Simulation summary

When tetragonal yttrium phosphate is calculated with BLYP (remark: the highest polar mode's), the long-wavelength transverse optical (TO) phonon frequency is 987 cm^-1.

When Ag2WO4 in Pnn2 is calculated with HSE06 (remark: the highest polar mode's), the long-wavelength transverse optical (TO) phonon frequency is 916 cm^-1.

We ran r2SCAN on chalcopyrite CuGaS2 in I-42d (remark: the highest polar mode's) and found that its long-wavelength transverse optical (TO) phonon frequency is 361 cm^-1.

When scheelite YLF is calculated with HSE06 (remark: the highest polar mode's), the long-wavelength transverse optical (TO) phonon frequency is 425 cm^-1.

When orthorhombic antimony selenide is calculated with revPBE+D3 (remark: the highest polar mode's), the long-wavelength transverse optical (TO) phonon frequency is 215 cm^-1.

Experiment gives AlAs (F-43m) a zone-centre TO phonon of 364 cm⁻¹ (300 K). When cubic aluminum arsenide is calculated with B3LYP, the long-wavelength transverse optical (TO) phonon frequency is 351 cm^-1.

When cubic perovskite barium zirconate is calculated with BLYP (remark: the highest polar mode's), the long-wavelength transverse optical (TO) phonon frequency is 456 cm^-1.

In experiments on NbC (Fm-3m), the zone-centre TO phonon is 17 THz (zone-centre optical mode, TO and LO not distinguished). When B1 niobium carbide is calculated with SCAN, the long-wavelength transverse optical (TO) phonon frequency is 520 cm^-1.